First-principles data

compound; system; functional; remark; result
gas-phase abstraction pathway from Ni(dmap)2 + H to Ni(CH₃N(CH₃)CH₂C(CH₃)O)(dmap) + H₂; dmap: 1-dimethylamino-2-propoxide; r²SCAN-D4//ωB97X-D3(BJ); the same calculation in ωB97M-V missed its lab check on activation energies; ΔH‡(298 K) relative to separated reactants on the doublet surface -28.3 kJ mol⁻¹
gas-phase reaction ZnH(vinyl) → Zn + C2H4; -; ωB97M-V//PBE0-D3(BJ); "not checked against measurements; spin-contaminated"; "H_TS − H_reactants at 298 K, single step 328.6 kJ mol⁻¹; activation Gibbs energy ΔG‡ at 298 K and 1 bar for a single step 326 kJ mol⁻¹; activation Gibbs energy ΔG‡ at 500 K and 1 bar for a single step 324 kJ mol⁻¹; activation Gibbs energy ΔG‡ at 700 K and 1 bar for a single step 323 kJ mol⁻¹"